DFT results

Nd6Pd13Zn4 (space group Im-3m) / DFT-r2SCAN / density of states at the Fermi level: 0.33 per eV per atom
NbPdZn (space group Cmcm) / DFT-r2SCAN / ratio of absorption cross-section to particle volume for a small sphere suspended in water at wavelengths of 400 to 700 nm: 16 μm²/μm³ / ratio of absorption cross-section to particle volume for a small sphere suspended in water at wavelengths of 700 to 1350 nm: 3.6 μm²/μm³
C12H12Br2N4O3 (space group P21) / DFT-HSE06 / theoretical VBM–CBM gap: 4.4 eV
PaNpN2Se (space group I4mm) / DFT-r2SCAN / formation energy per atom: -1.9 eV/atom